Computed values

Cu1 K1 S1 (space group #62) was studied in r²SCAN+rVV10, where its shear modulus of elasticity equals 4 GPa and its modulus of elasticity equals 13 GPa.

Within DFT-r2SCAN, the (10-11) surface of Be5BO5N (space group P3m1) is found to have a surface energy γ of 2.09 J/m².